compound	space group	system	theory	remark	A$_{iso}$(¹⁷⁷Hf) [MHz]	¹⁷⁷Hf dipolar HFC A$_{dip}$ (A∥ = A$_{iso}$ + 2A_dip) [MHz]
baddeleyite-type HfO$_2$	-	H–N defect pair ($\mathrm{H_{i}}$–$\mathrm{N_{i}}$), charge +1, spin 1/2, about C1 symmetry, nucleus: Hf with 7 O at 2.07 to 2.29 Å and 1 N at 2.69 Å, 2.69 Å from the atom with the most spin	PBEsol on HSE06 geometries	this charge is never the stable one; the isotropic part lacks core polarization	-5.11	0.31
hafnon (HfSiO$_4$)	-	vacancy–vacancy defect pair ($\mathrm{V_{O}}$–$\mathrm{V_{Si}}$), charge -1, spin 1/2, about C1 symmetry, nucleus: Hf with 8 O at 1.99 to 2.41 Å, 2.13 Å from the atom with the most spin	r²SCAN on HSE06 geometries	this charge is never the stable one; the isotropic part lacks core polarization	-0.64	1.41
HfZrO4	Pc	N on O's site, polar orthorhombic phase, Hf and Zr in alternate (001) planes, charge 0, spin 1/2, on the O site with 2 Hf and 1 Zr at a mean 2.11 Å, about C1 symmetry, nucleus: Hf with 1 N at 2.10 Å and 6 O at 2.11 to 2.24 Å, 2.1 Å from the atom with the most spin	PBEsol on HSE06 geometries	this charge is never the stable one; the isotropic part lacks core polarization	-21.9	0.46